Simulation summary

compound; symmetry; system; method; remark; result; experimental value
ZrMoTe₄; P2/m; -; DFT (LDA); -; density of states within about 0.2 eV of the Fermi level 0.757 states/eV per atom; -
Au₃Cu₃Sn₂; P6̄m2; +1% (0001) biaxial strain; DFT-PBE; -; "density of states within about 0.2 eV of the Fermi level 0.283 states/eV per atom; mean in-plane stress, positive in tension 0.666 GPa"; -
VCo₂Ge; Fm3̄m; -; DFT-PBE; -; "density of states within about 0.2 eV of the Fermi level 0.899 states/eV per atom; mean Fermi velocity 1.808 10⁵ m/s; spin polarisation near the Fermi level 66.05 %; largest spin moment on one atom 1.059 μB"; -
NbRh; Pmma; +2% uniaxial strain along [010]; SCAN; -; "density of states within about 0.2 eV of the Fermi level 0.974 states/eV per atom; mean Fermi velocity 3.993 10⁵ m/s"; -
PtAgCuAl; Pmmm; -; DFT-PBEsol; -; "density of states within about 0.2 eV of the Fermi level 0.370 states/eV per atom; mean Fermi velocity 7.059 10⁵ m/s"; -
ordered GaTe₀.₅S₀.₅; R3̄m; -0.5% (101̄0) biaxial strain; DFT-r2SCAN; -; "density of states within about 0.2 eV of the Fermi level 0.419 states/eV per atom; mean Fermi velocity 8.430 10⁵ m/s; energy relative to the unstrained cell 0.374 meV/atom; mean in-plane stress, positive in tension -0.475 GPa"; -
NbCu; R-3m; -; revPBE; -; "density of states within about 0.2 eV of the Fermi level 0.902 states/eV per atom; mean Fermi velocity 5.211 10⁵ m/s"; -
ordered Hf₀.₂₅Ti₀.₇₅Si; Pmmm; pressure: 2.5 GPa; DFT-PBEsol; -; density of states within about 0.2 eV of the Fermi level 0.498 states/eV per atom; -
GePb₃C₃Sn; Pmm2; -0.75% [100] uniaxial strain; LAK; -; density of states within about 0.2 eV of the Fermi level 0.153 states/eV per atom; -
Ti₂PdZn; P4/mmm; -; DFT-PBE; -; "density of states within about 0.2 eV of the Fermi level 1.113 states/eV per atom; mean Fermi velocity 2.586 10⁵ m/s"; -
Fe3Pt2Ni; P4/mmm; on the lattice of Fe3Co2Ni; DFT-PBEsol; -; "density of states within about 0.2 eV of the Fermi level 1.254 states/eV per atom; spin polarisation near the Fermi level -38.70 %; largest spin moment on one atom 2.666 μB"; -
Co₃Ni₂Ge₂Si₃; Cmmm; -; DFT-PBE; -; "density of states within about 0.2 eV of the Fermi level 0.597 states/eV per atom; spin polarisation near the Fermi level -15.86 %; largest spin moment on one atom 0.466 μB"; -
HfWO₅; Pm; -3% (010) biaxial strain; DFT-PBEsol; doubtful; density of states within about 0.2 eV of the Fermi level 0.058 states/eV per atom; -
MoVS₄; P6̄m2; +2% [11̄00] uniaxial strain, lateral dimensions fixed; rev-vdW-DF2; -; "density of states within about 0.2 eV of the Fermi level 0.328 states/eV per atom; spin polarisation near the Fermi level -39.15 %; largest spin moment on one atom 0.689 μB; energy relative to the unstrained cell 3.929 meV/atom; uniaxial stress, positive in tension 3.776 GPa"; -
NbMoS₂Se₂; Cm; -; rev-vdW-DF2; -; density of states within about 0.2 eV of the Fermi level 0.547 states/eV per atom; -
MnFePdNi₅; P4/mmm; -1.5% (001) biaxial strain; DFT (LDA); -; "density of states within about 0.2 eV of the Fermi level 0.858 states/eV per atom; spin polarisation near the Fermi level -24.46 %; largest spin moment on one atom 2.944 μB"; -
TiVSe2Te2; -; sheet, +2% biaxial strain in its plane; PW91; -; "density of states within about 0.2 eV of the Fermi level 0.508 states/eV per atom; spin polarisation near the Fermi level 58.22 %; largest spin moment on one atom 1.224 μB"; -
W₄TiCN₄; P3m1; -; DFT-PBE; -; density of states within about 0.2 eV of the Fermi level 0.513 states/eV per atom; -
Co₂Pd; P3̄m1; under biaxial strain of -3% in the (0001) plane, other dimensions fixed; LDA (VWN); -; "density of states within about 0.2 eV of the Fermi level 0.807 states/eV per atom; mean Fermi velocity 4.025 10⁵ m/s; spin polarisation near the Fermi level -51.42 %; largest spin moment on one atom 1.710 μB"; -
BVSi₂; R3m; pressure: 2 GPa; revTPSS; -; "density of states within about 0.2 eV of the Fermi level 0.443 states/eV per atom; mean Fermi velocity 4.738 10⁵ m/s"; -
HgBiO₂; P6₃/mmc; -; PBE+SOC; -; density of states within about 0.2 eV of the Fermi level 0.565 states/eV per atom; -
ordered AuIn₀.₅Ga₀.₅O₂; C2/m; -3% [001] uniaxial strain, lateral dimensions fixed; DFT-PBEsol; -; "density of states within about 0.2 eV of the Fermi level 0.114 states/eV per atom; energy relative to the unstrained cell 8.586 meV/atom; uniaxial stress, positive in tension -6.731 GPa"; -
FeB-type TiSi; Pnma; +1.2% (001) biaxial strain; DFT-PBE; doubtful; density of states within about 0.2 eV of the Fermi level 0.309 states/eV per atom; -
RbPbInP₂; P4̄m2; -; DFT-r2SCAN; -; density of states within about 0.2 eV of the Fermi level 0.314 states/eV per atom; -
MoReSe₄; -; two-dimensional crystal; DFT-r2SCAN; -; density of states within about 0.2 eV of the Fermi level 0.463 states/eV per atom; -
Ti₃MoSi₃Ge; Pmm2; -1.2% (001) biaxial strain; DFT (LDA); -; density of states within about 0.2 eV of the Fermi level 0.639 states/eV per atom; -
Ti₂PtPdSi₄; Pm; -; DFT-PBE; -; density of states within about 0.2 eV of the Fermi level 0.442 states/eV per atom; -
MgCuPCl; R3m; -; DFT (LDA); -; "density of states within about 0.2 eV of the Fermi level 0.269 states/eV per atom; mean Fermi velocity 6.167 10⁵ m/s"; -
Mn₃Ge; Pm3̄m; -; PBE+rVV10L; -; "density of states within about 0.2 eV of the Fermi level 1.082 states/eV per atom; mean Fermi velocity 1.942 10⁵ m/s; spin polarisation near the Fermi level 57.95 %"; -
TiN; Fm3̄m; at the lattice parameters of HfN; DFT-PBE; -; "density of states within about 0.2 eV of the Fermi level 0.574 states/eV per atom; mean Fermi velocity 5.540 10⁵ m/s; shear modulus (Hill average) 95.95 GPa; Young's modulus (Hill average) 221.3 GPa; elastic constant C11 188.7 GPa; elastic constant C12 65.24 GPa"; unstrained TiN (cubic, Fm-3m): shear modulus = 192 GPa, Young's modulus = 370 GPa
fcc Ru; -; -; DFT-PBEsol; -; "density of states within about 0.2 eV of the Fermi level 1.054 states/eV per atom; mean Fermi velocity 6.933 10⁵ m/s; shear modulus (Hill average) 200.7 GPa; Young's modulus (Hill average) 502.8 GPa; Poisson's ratio (Hill average) 0.253; longitudinal speed of sound in a polycrystal 6.949 km/s"; "Ru (P63/mmc): shear modulus = 176 GPa, Young's modulus = 414 GPa (annealed); Ru (hcp, P63/mmc): Poisson's ratio = 0.25, longitudinal speed of sound = 6530 m/s (293 K)"
gray tin (Sn); -; -; DFT-PBE; doubtful; density of states within about 0.2 eV of the Fermi level 0.083 states/eV per atom; -